Computed values

Calculations on amorphous Fe74Al13B13 with r²SCAN (remark: a learned potential made the glass; this method failed its lab check) yield a vibrational thermal conductivity κ_vib (300 K) of 0.93 W m⁻¹ K⁻¹.

With r²SCAN, we obtain for Ru in an interstitial position in melt-quenched amorphous ZrO₂ (mean over sites, Fermi level at the valence band's top, against hcp Ru) (remark: the same calculation in HSE06 failed its lab check; a learned potential made the glass) a defect formation enthalpy in charge state +4 of -4.03 eV, a defect formation enthalpy in charge state +3 of -3.04 eV, a defect formation enthalpy in charge state +2 of -1.49 eV, a defect formation enthalpy in charge state +1 of 1.10 eV and a defect formation enthalpy in charge state 0 of 3.73 eV.